First-principles data

compound	space group	case	method	remark	result
hexagonal WNi₇	P6̄m2	neutral Ni vacancy (site 1 of 3), 24-site supercell	r²SCAN+SOC	doubtful: the average over energy may be far from the value at the Fermi level itself, and can even change the other way	density of electronic states g(E) within roughly 0.4 eV on either side of the Fermi level 1.189 states/eV per atom
orthorhombic Sc₂Si₃	Fdd2	Lu substituting for Sc, 1 in every 12 substituted	r2SCAN meta-GGA	-	density of electronic states g(E) within roughly 0.4 eV on either side of the Fermi level 0.356 states/eV per atom
orthorhombic FeRuCoNi	Fmmm	-	HSE06 hybrid DFT	-	density of electronic states g(E) within roughly 0.4 eV on either side of the Fermi level 0.431 states/eV per atom; electron spin polarization in an energy window around EF -19.00 %; maximum site-projected spin moment 3.289 Bohr magnetons
orthorhombic ZrIBr₂	Ama2	Te substituting for I, 1 in every 8 substituted	r2SCAN meta-GGA	doubtful: the cells may differ in a second way, such as a distortion that only some of them made, so their differences needn't come from the stated change	density of electronic states g(E) within roughly 0.4 eV on either side of the Fermi level 0.191 states/eV per atom
tetragonal BaPdGeSi₂	I4mm	Pb substituting for Ge, 1 in every 5 substituted	r2SCAN meta-GGA	-	density of electronic states g(E) within roughly 0.4 eV on either side of the Fermi level 0.326 states/eV per atom
tetragonal Ta₃V₄Sn	P4/mmm	neutral Ta vacancy (site 3 of 3), 32-site supercell	MS-B86bl	-	density of electronic states g(E) within roughly 0.4 eV on either side of the Fermi level 1.174 states/eV per atom
MoW5Ir4Ni2	Cm	-	r2SCAN meta-GGA	-	density of electronic states g(E) within roughly 0.4 eV on either side of the Fermi level 0.714 states/eV per atom; energy of mixing ΔE_mix (reference states: Mo₃Ir₂Ni and W₃Ir₂Ni, both in space group P6̄m2) 0.984 meV/atom
tetragonal ordered Ta₀.₇₅Nb₀.₂₅Mo	P4/mmm	Ti substituting for Nb, 1 in every 4 substituted	r2SCAN meta-GGA	-	density of electronic states g(E) within roughly 0.4 eV on either side of the Fermi level 0.783 states/eV per atom